VO2 (space group Fm-3m, #225), at a pressure of 3 GPa by PBE => ρ_calc 5.189 g/cm3, mean nearest-neighbour (NN) spacing 2.050 Å, closest interatomic contact involving vanadium 2.050 Å [expt.: VO2 (P21/c) at ambient pressure: density 4.65 g/cm³]
Ge3ZrHf2O9 (space group P4/mmm) by LDA => ρ_calc 6.803 g/cm3, mean nearest-neighbour (NN) spacing 2.182 Å, lattice parameter a 4.039 Å, c 12.12 Å, avg. NN distance at the Ge site (12 neighbors) 2.856 Å